DFT (PBEsol) run on tetragonal HfSc2Cu (P4/mmm, no. 123) finished: density = 7.125 g/cm^3, mean NN distance = 2.882 Å, lattice parameter along the a axis = 3.137 Å, lattice parameter c = 7.859 Å, mean bond length between the Sc site and its 13 nearest neighbours = 3.055 Å